Q: What does r2SCAN give for In4CuIr (space group P4/mmm)?
A: The resistivity–mean free path product along the worst axis is 11.8 ×10⁻¹⁶ Ω m².

Task: estimate the r2SCAN result for titania (space group P3121).
Answer: in-plane (ab) hole effective mass 3.3 mₑ and effective hole mass along the crystallographic c axis 2.3 mₑ
As measured, TiO2 (anatase, I41/amd) has a hole mass of 0.8 m_e and a hole mass of 0.8 m_e (298 K).

Task: estimate the r2SCAN+rVV10 result for UBa2Cs3S6 (space group C2/m).
Answer: electron mass 7° off the [10−1] direction 4.0 mₑ, electron mass 2° off the [101] direction 7.5 mₑ and me* along b 7.5 mₑ

Task: estimate the r2SCAN result for LuSF (space group R-3m).
Answer: in-plane (ab) electron effective mass 0.54 mₑ and electron effective mass along c 0.66 mₑ